Computed values

Task: estimate the r2SCAN result for the point defect F(O) (site 4 of 4) in KSO4 (space group P-1, No. 2) (1 out of 16).
Answer: cell parameter a 5.231 Å, b 5.339 Å, length of lattice vector c 7.316 Å, ⟨d⟩ from the doped site to its 2 NNs 1.994 Å and relative change in volume per atom -0.410 %

Q: What does r2SCAN give for the neutral point defect v(Ta) in MgTa2Pd9 (space group P4/mmm, No. 123) (24 atoms/cell)?
A: The mean radial displacement of the defect's first coordination shell (positive outward) is -0.003 Å and the largest displacement of a host atom is 0.157 Å.